{"compound": "ScCoSn", "space_group": "P4_2/mmc, #131", "system": "transition: Néel", "method": "r2SCAN linear response, Monte Carlo", "Néel temperature from linear-response theory [K]": 406}
{"compound": "KCoO2", "space_group": "P3_121, #152", "method": "r2SCAN linear response, Monte Carlo", "Néel temperature from linear-response theory [K]": 588}